DFT results

Crystal	System	Theory	Remark	Ta-Cl bond length in the transition state (breaking bond) [angstrom]	net adsorbate charge at the transition state from Bader analysis [e]	E_ZPE(TS) − E_ZPE(IS) [eV]
reaction TaCl5* → TaCl4* + Cl* on Si-terminated TaSi2(10-12) precovered with 7.9 Cl per nm²	supercell area of 1.53 nm²	rev-vdW-DF2	the layer has a lower arrangement that the search missed; the saddle has no imaginary mode on a rigid slab; the surface itself rearranges; counts from the reactant's rearranged layer; the top may be too high, as its layer is in a higher form than the reactant's; may include a further rebuilding of the surface	3.37	-0.43	-0.01